Ca3ZnGe5O14 in P321, electrons by HSE06 + SOC -> thermoelectric power at 900 K and a carrier density of 1e+18 cm⁻³ -516 μV/K, thermoelectric power at 900 K and a carrier density of 1e+19 cm⁻³ -320 μV/K, thermoelectric power at 900 K and a carrier density of 1e+20 cm⁻³ -142 μV/K